DFT results

[PBE+U] KMnSbO4 (space group R-3): V/N = 18.4 A^3/atom
[mBJ] Hf3Si3N8 (space group R3) (remark: doubtful): me* = 1.63 m_e
[rev-vdW-DF2] Sn4S2SeTe (space group Pm): me* = 0.23 m_e
[DFT (PBEsol)] NaCuS (space group P4/nmm): cell parameter a = 3.862 Å, unit cell dimension c = 6.590 Å, D_calc = 4.006 g/cm³, mean nearest-neighbour distance = 2.557 Å, d_min(S–first shell) = 2.407 Å, longest S–neighbour distance in the first coordination sphere = 2.407 Å
[PET-OMat-S (machine-learned potential)] NbMo3 (space group Cmmm): V/N = 16.4 A^3/atom
[PBEsol+D3(BJ)] ordered Ba0.5Sr0.5F2 (space group Fd-3m): me* = 0.50 m_e
[PBE+D3] CuGa2SiN4 (space group P-6m2): DOS within ~0.2 eV of EF = 0.170 states/eV per atom
[DFT (PBEsol)] MnFePd6 (space group Fm-3m), (001) biaxial strain, ε = +1.5%: D_calc = 10.84 g/cm³, mean nearest-neighbour distance = 2.713 Å, d_min(Pd–first shell) = 2.713 Å, longest Pd–neighbour distance in the first coordination sphere = 2.759 Å, strain perpendicular to the (001) plane = -1.971 %